First-principles data

Rh2CdGe3 (Fmm2) | WC | D(E) averaged from about 0.2 eV below to about 0.2 eV above EF: 0.458 states/eV per atom
VWO4 (Cmmm, No. 65), +2% biaxial strain parallel to (001) | GGA-PBE | D(E) averaged from about 0.2 eV below to about 0.2 eV above EF: 0.596 states/eV per atom | strain energy: 12.28 meV atom⁻¹ | average of the two in-plane principal stresses (tension taken as positive): 9.335 GPa
WTaC2 (R-3m, No. 166) | rSCAN | D(E) averaged from about 0.2 eV below to about 0.2 eV above EF: 0.364 states/eV per atom | average Fermi velocity: 7.599 10⁵ m/s
SrFe2HfO6 (P4/mmm) | DFT-LDA | D(E) averaged from about 0.2 eV below to about 0.2 eV above EF: 0.556 states/eV per atom | spin polarisation near the Fermi level: -59.62 % | largest on-site spin moment: 1.351 Bohr magnetons
Ga2Co (P4/mmm, No. 123) | WC | D(E) averaged from about 0.2 eV below to about 0.2 eV above EF: 0.454 states/eV per atom | average Fermi velocity: 5.007 10⁵ m/s
GaCuSTe (Pm, No. 6) | GGA-PBE | D(E) averaged from about 0.2 eV below to about 0.2 eV above EF: 0.693 states/eV per atom
PtCu5 (Cmmm) | GGA-PBEsol | D(E) averaged from about 0.2 eV below to about 0.2 eV above EF: 0.317 states/eV per atom
body-centered cubic aluminium | LAK | D(E) averaged from about 0.2 eV below to about 0.2 eV above EF: 0.385 states/eV per atom | structural energy difference ΔE relative to the fcc phase: 114.7 meV atom⁻¹
Al2PtRh (P4/mmm, No. 123), -0.75% biaxial strain parallel to (001) | GGA-PBEsol | D(E) averaged from about 0.2 eV below to about 0.2 eV above EF: 0.424 states/eV per atom | average Fermi velocity: 5.588 10⁵ m/s | strain energy: 1.724 meV atom⁻¹ | average of the two in-plane principal stresses (tension taken as positive): -2.640 GPa
Na4Au3 (Cmmm), +0.5% biaxial strain in the (001) plane | revPBE | D(E) averaged from about 0.2 eV below to about 0.2 eV above EF: 0.256 states/eV per atom
Ni2CuFe4 (R-3m, No. 166) | GGA-PBE | D(E) averaged from about 0.2 eV below to about 0.2 eV above EF: 1.022 states/eV per atom | spin polarisation near the Fermi level: -66.70 % | largest on-site spin moment: 2.734 Bohr magnetons
Mn3CoFe3 (Cm, No. 8), +1% biaxial strain parallel to (100) | GGA-PBE (remark: doubtful) | D(E) averaged from about 0.2 eV below to about 0.2 eV above EF: 1.549 states/eV per atom
NiPdCoMn (Pmm2, No. 25), -2% biaxial strain parallel to (001) | WC | D(E) averaged from about 0.2 eV below to about 0.2 eV above EF: 0.811 states/eV per atom | average Fermi velocity: 2.729 10⁵ m/s | spin polarisation near the Fermi level: -47.26 % | largest on-site spin moment: 3.322 Bohr magnetons
Ni2AgSn (Fm-3m) | GGA-PBE | D(E) averaged from about 0.2 eV below to about 0.2 eV above EF: 0.542 states/eV per atom | average Fermi velocity: 6.402 10⁵ m/s
AlNiCo2 (Fm-3m, No. 225), 6 GPa | vdW-DF-cx | D(E) averaged from about 0.2 eV below to about 0.2 eV above EF: 0.925 states/eV per atom | average Fermi velocity: 2.027 10⁵ m/s | spin polarisation near the Fermi level: -56.77 % | largest on-site spin moment: 0.892 Bohr magnetons
NiRu (R-3m, No. 166) | optB86b-vdW | D(E) averaged from about 0.2 eV below to about 0.2 eV above EF: 1.306 states/eV per atom | average Fermi velocity: 3.682 10⁵ m/s